Hf2GeN in #194 | DFT (PBEsol) (remark: without LO-TO splitting) | highest phonon wavenumber at q = 0 (without LO–TO splitting) 546 1/cm
KLiCu2Br4 in #23 | hybrid DFT (HSE06) | unit-cell parameter a 6.824 Å | b 8.050 Å | unit-cell edge length c 8.580 Å | theoretical density 3.472 g/cm³ | mean nearest-neighbour distance 2.472 Å
MgMn3SeTe3 in #5, constrained to the MgMn3STe3 lattice | hybrid DFT (HSE06) | highest spin moment of any atom 4.394 μ_B
YScCuAg in #99 | DFT (PBEsol) | calculated energy gap 0.00 eV
Hg2Zn3Se4Te in R3m, at 2 GPa | r2SCANh | V/N 25.6 A^3/atom
MoSi in #129 | HISS | calculated energy gap 0.00 eV
BeCdGeSO3 in #1 | DFT (r2SCAN) | theoretical density 4.571 g/cm³ | mean nearest-neighbour distance 1.788 Å | unit-cell parameter a 4.667 Å | b 4.939 Å | unit-cell edge length c 5.352 Å | mean O–neighbor distance (2 nearest neighbors) 1.670 Å
GeSi2 in P-3m1, at 1.5 GPa | PBEsol on HSE06 bands with spin–orbit coupling (remark: doubtful) | electron mobility averaged over all directions at 300 K 1357 cm²/(V s) | 300 K electron mobility parallel to the basal plane 1377 cm²/(V s) | c-axis component of the electron mobility tensor at 300 K 1317 cm²/(V s) | directionally averaged hole mobility at 300 K 1300 cm²/(V s) | mobility of holes parallel to the basal plane at T = 300 K 1438 cm²/(V s) | c-axis hole mobility at 300 K 1024 cm²/(V s)